Calculated properties

Q: What does DFT (r2SCAN) give for an O atom (bonded to 3 In at 2.04 to 2.11 Å) in InGaZnO₄ (amorphous, low density, 5.24 g/cm³) (defect-free, melt-quenched sample 4) (remark: such values missed their lab check; a learned potential made the glass)?
A: The quadrupole coupling C_Q of ¹⁷O is 5.09 MHz and the field-gradient asymmetry η is 0.34.